DD-r²SCAN + one-dimensional multiphonon theory with HSE06 coupling gives Ta on Cd's site in zinc-blende CdTe in F-43m (net spin 0 μB at charge +3 and 1 μB at charge +2) (remark: other routes probably dominate; such values missed their lab check badly, and real capture can be far faster) a hole capture cross-section σp at room temperature via direct multiphonon emission, defect charge q = +2 before capture of 6.5e-23 cm².

DD-r²SCAN + one-dimensional multiphonon theory with HSE06 coupling predicts that rhenium incorporated on the zinc sublattice in zincite (zinc oxide) (total magnetic moment 2 μB for q = +3 and 3 μB for q = +2) (remark: from an extrapolated curve; near or past the s-wave limit, so it only shows fast capture; such values missed their lab check badly, and real capture can be far faster) has a direct non-radiative multiphonon capture cross-section for electrons at room temperature, defect initially in charge state +3 of 6.6e-13 cm².

DD-r²SCAN + one-dimensional multiphonon theory with HSE06 coupling predicts that an interstitial hydrogen atom in zircon (ZrSiO₄) (total magnetic moment 0 μB for q = +1 and 1 μB for q = 0) (remark: one charge is never the lowest (negative U); from an extrapolated curve; near or past the s-wave limit, so it only shows fast capture; such values missed their lab check badly, and real capture can be far faster) has a direct non-radiative multiphonon capture cross-section for electrons at room temperature, defect initially in charge state +1 of 4.1e-14 cm².

HSE06 + one-dimensional multiphonon theory predicts that phosphorus incorporated on the silicon sublattice in sinoite (disilicon dinitride oxide) (total magnetic moment 0 μB for q = +1 and 1 μB for q = 0) (remark: one charge is never the lowest (negative U); such values missed their lab check badly, and real capture can be far faster) has a hole capture cross-section σp at room temperature via direct multiphonon emission, defect charge q = 0 before capture of 1.8e-22 cm², a hole capture cross-section σp at 150 K via direct multiphonon emission, defect charge q = 0 before capture of 3.8e-23 cm², a hole capture cross-section σp at 450 K via direct multiphonon emission, defect charge q = 0 before capture of 1.5e-21 cm², a Cp (300 K, direct multiphonon capture, defect charge q = 0 before capture) of 1.4e-15 cm³/s and an apparent activation energy Eσ for hole capture at charge 0, from the cross-section near 300 K of 0.11 eV.

HISS + one-dimensional multiphonon theory with HSE06 coupling predicts that beryllium incorporated on the gallium sublattice paired with magnesium incorporated on the gallium sublattice in wurtzite gallium nitride (total magnetic moment 1 μB for q = +1 and 0 μB for q = 0) (remark: one charge is never the lowest (negative U); the spin is unsure; other routes probably dominate; such values missed their lab check badly, and real capture can be far faster) has a direct non-radiative multiphonon capture cross-section for electrons at room temperature, defect initially in charge state +1 of 2.5e-22 cm².

HSE06 + one-dimensional multiphonon theory predicts that N on O's site in monoclinic ZrO2 in P21/c (on the O site with 3 Zr neighbours at a mean 2.09 Å, net spin 1 μB at charge 0 and 0 μB at charge -1, in a metastable form at charge -1) (remark: one charge is never the lowest (negative U); the host also self-traps holes; other routes probably dominate; near or past the s-wave limit, so it only shows fast capture; such values missed their lab check badly, and real capture can be far faster) has a hole capture cross-section σp at room temperature via direct multiphonon emission, defect charge q = -1 before capture of 4.5e-15 cm², a hole capture cross-section σp at 450 K via direct multiphonon emission, defect charge q = -1 before capture of 6.7e-15 cm², a Cp (300 K, direct multiphonon capture, defect charge q = -1 before capture) of 2.9e-08 cm³/s and an apparent activation energy Eσ for hole capture at charge -1, from the cross-section near 300 K of 0.02 eV.

HSE06 + one-dimensional multiphonon theory predicts that magnesium incorporated on the silicon sublattice paired with titanium incorporated on the silicon sublattice in 4H-silicon carbide (both on k sites of Si, spin moment 2 μB in charge state 0 and 1 μB in charge state -1) (remark: the spin is unsure; from an extrapolated curve; near or past the s-wave limit, so it only shows fast capture; depends on where the coupling is taken; such values missed their lab check badly, and real capture can be far faster) has a hole capture cross-section σp at room temperature via direct multiphonon emission, defect charge q = -1 before capture of 3.2e-14 cm², a hole capture cross-section σp at 150 K via direct multiphonon emission, defect charge q = -1 before capture of 5.7e-14 cm², a hole capture cross-section σp at 450 K via direct multiphonon emission, defect charge q = -1 before capture of 2.6e-14 cm², a Cp (300 K, direct multiphonon capture, defect charge q = -1 before capture) of 2.9e-07 cm³/s and an apparent activation energy Eσ for hole capture at charge -1, from the cross-section near 300 K of -0.02 eV.

HISS + one-dimensional multiphonon theory with HSE06 coupling predicts that Cu on Sn's site in rutile SnO2 in P42/mnm (net spin 2 μB at charge -1 and 1 μB at charge -2) (remark: depends on where the coupling is taken; such values missed their lab check badly, and real capture can be far faster) has a direct non-radiative multiphonon capture cross-section for electrons at room temperature, defect initially in charge state -1 of 7.2e-21 cm².

HSE06 + one-dimensional multiphonon theory gives Cd on Ti's site in tetragonal SrTiO3 in I4/mcm (net spin 1 μB at charge -1 and 0 μB at charge -2) (remark: one charge is never the lowest (negative U); depends on the cell's size; may include a distortion of the host itself; such values missed their lab check badly, and real capture can be far faster) a direct non-radiative multiphonon capture cross-section for electrons at room temperature, defect initially in charge state -1 of 1.2e-20 cm², a direct non-radiative multiphonon capture cross-section for electrons at 150 K, defect initially in charge state -1 of 1.2e-21 cm², a direct non-radiative multiphonon capture cross-section for electrons at 450 K, defect initially in charge state -1 of 6.8e-20 cm², an electron capture coefficient Cn at room temperature by direct multiphonon capture, initial charge state -1 of 1.4e-13 cm³/s and a thermal activation energy of σn near 300 K, electron capture at q = -1 of 0.11 eV.

r²SCAN + one-dimensional multiphonon theory with HSE06 coupling predicts that gallium incorporated on the aluminum sublattice paired with an oxygen vacancy in alpha-alumina in R-3c (total magnetic moment 1 μB for q = +1 and 0 μB for q = 0) (remark: one charge is never the lowest (negative U); such values missed their lab check badly, and real capture can be far faster) has a hole capture cross-section σp at room temperature via direct multiphonon emission, defect charge q = 0 before capture of 3.6e-17 cm².

HISS + one-dimensional multiphonon theory with HSE06 coupling gives In on Si's site next to Te on Si's site in diamond cubic Si in Fd-3m (net spin 0 μB at charge +1 and 1 μB at charge 0) (remark: depends on the cell's size; from an extrapolated curve; near or past the s-wave limit, so it only shows fast capture; such values missed their lab check badly, and real capture can be far faster) a direct non-radiative multiphonon capture cross-section for electrons at room temperature, defect initially in charge state +1 of 3.2e-13 cm².

DD-r²SCAN + one-dimensional multiphonon theory with HSE06 coupling gives nickel incorporated on the boron sublattice in cubic boron arsenide in F-43m (total magnetic moment 2 μB for q = -1 and 1 μB for q = -2) (remark: from an extrapolated curve; such values missed their lab check badly, and real capture can be far faster) a direct non-radiative multiphonon capture cross-section for electrons at room temperature, defect initially in charge state -1 of 4e-17 cm².